Simulation summary

Within TPSS, tetragonal KCuTiN2 in P-4m2 ((001) plane strained biaxially by +1%) is found to have an electron effective mass of 0.45 electron masses. antifluorite K2Te was studied in AM05, where its electron effective mass equals 0.31 electron masses. rhombohedral BaAl2HfO6 in R32 was studied in DFT (PBEsol), where its electron effective mass equals 0.50 electron masses. rhombohedral CsGeBr3 (cell parameters taken from CsGeCl3) was studied in DFT (PBE), where its electron effective mass equals 0.17 electron masses. Within PBE+D3(BJ), hexagonal WMo3S8 in P-6m2 (uniaxial strain ∥ [11-20]: +0.75%) (remark: doubtful) is found to have an electron effective mass of 0.61 electron masses. Within DFT-LDA, orthorhombic Pb3HfSn2O9 in Cmmm (remark: doubtful) is found to have an electron effective mass of 0.29 electron masses. monoclinic HfZrO4 in Pc (-4.5% equibiaxial strain in (001), other strain components zero) was studied in DFT (PBEsol), where its electron effective mass equals 1.02 electron masses. Within DFT-LDA, monoclinic Na2CO3 ((001) plane strained biaxially by +3%) is found to have an electron effective mass of 0.61 electron masses. tetragonal LuBi2O4Cl in P4/mmm was studied in DFT (PBEsol), where its electron effective mass equals 0.25 electron masses. trigonal Mg6S4SeTe in P3m1 was studied in PBEsol+D3(BJ), where its electron effective mass equals 0.23 electron masses. tetragonal ZnHgS2 in P-4m2 was studied in DFT (PBE), where its electron effective mass equals 0.08 electron masses. monoclinic Cd3ZnSSe3 in Cm ((001) plane strained biaxially by +1%) was studied in DFT (PBEsol), where its electron effective mass equals 0.07 electron masses. Within r2SCAN meta-GGA, monoclinic Lu2TaNbO8 in P2 (remark: doubtful) is found to have an electron effective mass of 4.47 electron masses. Within DFT (PBEsol), orthorhombic GeSiO4 in Cmmm is found to have an electron effective mass of 0.34 electron masses. rhombohedral Mg2InGa3O8 in R-3m (+1.6% equibiaxial strain in (0001), other strain components zero) was studied in r2SCAN meta-GGA, where its electron effective mass equals 0.29 electron masses. Within GLLB-SC, trigonal ZrGeSi2O8 in P3 (4 GPa) is found to have an electron effective mass of 0.73 electron masses. tetragonal KLi3H8N4 in I-4 (cell parameters taken from AgLi3H8N4) was studied in vdW-DF-C09, where its electron effective mass equals 0.52 electron masses. Within mBJ, monoclinic Ge5HfN8 in Pm is found to have an electron effective mass of 0.32 electron masses. Within DFT-LDA, trigonal Cu4ScGa3O8 in P-3m1 is found to have an electron effective mass of 0.50 electron masses. Within optB88-vdW, monoclinic PbGe3S4 in Pm (cell parameters taken from PbGe3Se4) is found to have an electron effective mass of 0.38 electron masses. tetragonal Si5C4Ge in I-4 was studied in rSCAN (remark: doubtful), where its electron effective mass equals 0.26 electron masses. Within r2SCAN meta-GGA, Pb2SbNbO6 in Pmm2 is found to have an electron effective mass of 0.50 electron masses. demicheleite-(Cl) (BiSCl) (-4.5% uniaxial deformation along [010], cell otherwise fixed) was studied in PBEsol+D3(BJ), where its electron effective mass equals 0.79 electron masses. Within DFT (PBE), tetragonal Y2ScAlO6 in I4/m is found to have an electron effective mass of 0.81 electron masses. Within DFT (PBEsol), monoclinic ZnCd2WN4 in Pc ((001) plane strained biaxially by +1.5%) is found to have an electron effective mass of 0.73 electron masses. A 2D slab of As4Se3S3 was studied in DFT (PBE), where its electron effective mass equals 0.90 electron masses. Within DFT (PBEsol), monoclinic TaNbO5 in Pm (uniaxial strain ∥ [001]: +1%) is found to have an electron effective mass of 0.65 electron masses. Within DFT (PBEsol), a 2D slab of W2TeSe3 (remark: doubtful) is found to have an electron effective mass of 0.48 electron masses. monoclinic SnSiO4 in Pc ((001) plane strained biaxially by +2%) was studied in DFT-LDA, where its electron effective mass equals 0.58 electron masses. Within LDA (VWN), trigonal Sn3SiS8 in P-3m1 is found to have an electron effective mass of 0.48 electron masses. Within DFT (PBEsol), cubic Rb2LuAgI6 in Fm-3m is found to have an electron effective mass of 0.22 electron masses. Within PBE+D3(BJ), monoclinic Na3Cu5O4 in Cm is found to have an electron effective mass of 1.04 electron masses.